Formula  Space group  Method  Remark  Result
C$_{2}$H$_{13}$B$_{11}$KNO  C2/m  r²SCAN+rVV10  -  gap slope with pressure -77.2 meV/GPa; computed gap slope with log volume 1.13 eV; computed least direct gap slope with log volume 1.12 eV; hydrostatic bulk modulus 14.6 GPa
HfTaFe  I4mm  DFT (r2SCAN)  -  colour CIELAB (L*) 80; colour CIELAB (a*) 2; colour CIELAB (b*) 2; colour CIELAB (C*) 3
ZnNi$_{2}$Si  Fm$\bar{3}$m  DFT (r2SCAN)  -  formation energy -0.37 eV per atom
BaSbTeO$_{6}$  P312  DFT (r2SCAN)  -  electrons per atom (filled shells, Te 5s) 1.3; band centre from the Fermi level (filled shells, Te 5s) -10.30 eV; electrons per atom (filled shells, Te 5p) 1.5; band centre from the Fermi level (filled shells, Te 5p) -7.32 eV; electrons per atom (filled shells, O 2p) 4.9; band centre from the Fermi level (filled shells, O 2p) -4.69 eV
AgMnSc$_{2}$  P4/mmm  DFT (r2SCAN)  metallic, and in good metals electrons carry most of the heat  bulk over shear modulus 2.23; longitudinal sound speed 4.70 km/s; transverse sound speed 2.49 km/s; mean sound speed 2.79 km/s; Debye temperature 307 K; minimum lattice thermal conductivity 0.74 W/(m K)
AgLaCaSi$_{3}$  Fmmm  DFT (r2SCAN)  -  interband ε2 (3 eV) 15; interband ε2 (5 eV) 8.0
Eu$_{2}$Sr$_{2}$BaCl$_{10}$  I4/mmm  r²SCAN+rVV10  -  electron density of states mass 1.2 m_e; effective density of conduction states at 300 K 3.1e+19 per cm³; distance to the next conduction band of its spin 0.28 eV; distance to the conduction bottom of the other spin 0.15 eV; hole density of states mass 16 m_e; effective density of valence states at 300 K 1.5e+21 per cm³
Ru$_{3}$Ti$_{2}$Si  Cmmm  DFT (r2SCAN)  -  reflectance (450 nm) 58 %; reflectance (550 nm) 57 %; reflectance (633 nm) 55 %; reflectance (650 nm) 55 %
TiAgIn  Cmcm  DFT (r2SCAN)  -  resistivity times mean free path along worst axis 42.2 ×10⁻¹⁶ Ω m²
PdCa$_{2}$SrN  P4/mmm  DFT (r2SCAN)  -  colour CIELAB (L*) 67; colour CIELAB (a*) 0.00; colour CIELAB (b*) -2; colour CIELAB (C*) 2
Sr6Bi2SbP  P21/c  r²SCAN+rVV10  -  nearest neighbours (Sr–P) 2.99 Å; nearest neighbours (Sr–Sb) 3.20 Å; nearest neighbours (Sr–Bi) 3.35 Å
HfNb2AlC2  P63/mmc  DFT (r2SCAN)  metallic, and in good metals electrons carry most of the heat  bulk over shear modulus 1.41; longitudinal sound speed 6.86 km/s; transverse sound speed 4.14 km/s; mean sound speed 4.57 km/s; Debye temperature 567 K; minimum lattice thermal conductivity 1.5 W/(m K)
Ti2ReB2  P4/mbm  DFT (r2SCAN)  -  electrons per atom (filled shells, Ti 3d) 2.8; band centre from the Fermi level (filled shells, Ti 3d) -2.37 eV; electrons per atom (filled shells, Re 5d) 5.9; band centre from the Fermi level (filled shells, Re 5d) -2.62 eV; electrons per atom (filled shells, B 2p) 2.7; band centre from the Fermi level (filled shells, B 2p) -3.36 eV
Ni$_{5}$SrSi$_{2}$  Immm  DFT (r2SCAN)  -  states at the Fermi level 0.54 per eV per atom
WV  Pm$\bar{3}$m  DFT (r2SCAN)  -  volume 14.4 Å³ per atom
La2WO6  P2/c  DFT (r2SCAN)  -  elastic constant (C44) 66.1 GPa; elastic constant (C55) 58.7 GPa; elastic constant (C66) 51.9 GPa; elastic constant (C15) -6.2 GPa; elastic constant (C25) -7.7 GPa; elastic constant (C35) -20.3 GPa